First-principles data

crystal; case; method; remark; initial-state Ga 1s binding-energy shift (relative to its element's mean in the defect-free film) [eV]; initial-state Ga 1s binding-energy shift (relative to the same atom without the defect) [eV]
amorphous In-Ga-Zn oxide (In:Ga:Zn = 1:4:1); "Ga atom (bonded to 5 O; 1.97 Å from the defect) at an O vacancy (charge +2; the missing O was bonded to 1 In, 1 Ga and 1 Zn; nearest metals Ga at 2.0 Å, Zn at 2.3 Å, In at 2.8 Å, Ga at 3.1 Å and Zn at 3.1 Å)"; r²SCAN; "not checked against measurements; a learned potential made the glass; includes a lasting rearrangement of the glass; without the cell's charged background, about 0.2 eV higher per unit of positive charge; with the core hole its sign may differ"; -0.12; -0.06
amorphous In-Ga-O with In:Ga = 1:5; "Ga atom (neighbours O at 1.85, 1.85 and 1.95 Å; H at 1.54 Å; nearest metal In at 2.95 Å; 1.54 Å from the defect) at an O vacancy holding one H (charge -1; as H on metal; the missing O was bonded to 1 In and 2 Ga; nearest metals In at 1.8 Å, Ga at 2.0 Å, Ga at 2.2 Å, Ga at 3.3 Å and Ga at 3.5 Å)"; r²SCAN; "not checked against measurements; a learned potential made the glass; metals trap two of the electrons, and in HSE06 such forms are almost never as stable as charge +1; without the cell's charged background, about 0.2 eV higher per unit of positive charge; with the core hole its sign may differ"; -0.22; -0.22